Calculated properties

According to r2SCAN, cubic Li<sub>2</sub>HgSn in F-43m has a density of 7.16 g/cm³, a formation energy with respect to competing phases of 3 meV/atom, a cohesive energy of the solid of 2.07 eV atom⁻¹ and a DOS at E<sub>F</sub> of 0.07 per eV per atom.
At the r2SCAN+U level, LiYMo3O8 in P3m1 shows a net magnetic moment μ of 0.00 μ_B/atom.
According to r2SCAN, monoclinic Zn<sub>3</sub>Sn<sub>3</sub>As<sub>2</sub>P<sub>4</sub> in Cm has a density of 4.86 g/cm³, a formation energy with respect to competing phases of 58 meV/atom, a cohesive energy of the solid of 3.00 eV atom⁻¹ and a DOS at E<sub>F</sub> of 0.01 per eV per atom.
According to PBE, tetragonal CaZrCoSi in P4/nmm has a net magnetic moment μ of 0.13 μ_B/atom.
At the r2SCAN+rVV10 level, monoclinic Cs<sub>3</sub>AuPbGe<sub>3</sub> in P2<sub>1</sub>/m shows an atomic volume of 37.2 Å³ per atom.
At the HSE06+D3 level, triclinic PtBrCl in P-1 shows an atomic volume of 24.6 Å³ per atom.
At the PBE level, MgTa2O6 in P42/mnm shows a density of 7.60 g/cm³, a formation energy with respect to competing phases of -31 meV/atom and a cohesive energy of the solid of 6.92 eV atom⁻¹.
At the r2SCAN level, rhombohedral MnHfO<sub>3</sub> in R-3 shows a net magnetic moment μ of 0.00 μ_B/atom.